Simulation summary

When an S atom (in SH; bonded to H, and to 3 W of the surface) of the adsorbed product of the step H2S → SH* + H* (H2S dissociates at a bond to H) on W(110) with one threefold-site O atom per two top-layer W atoms (2×1 periodicity) (coverage 0.88 per nm²) is calculated with r²SCAN on r²SCAN+rVV10 geometries (remark: the product may have lower forms), the Bader charge of S (ground state) is -0.47 e, the Bader charge of S (with the core hole, counting its charge) is -0.39 e and the adsorbate's gain of Bader electrons with the core hole (which overstates the charge transfer) is 0.68.
We ran RPBE on Mg segregant at the N-terminated Ir(111)/TiN(111) coincidence interface (one solute atom per 1.02 nm², matched at 16:13 surface cells, rotated by 13.9°, TiN strained by 0.8% and 0.8%) (remark: not checked against measurements; an idealized interface, with no sites tried inside the TiN) and found that its segregation energy from a substitutional site in bulk Ir (negative if bound) (most stable site) is -1.25 eV.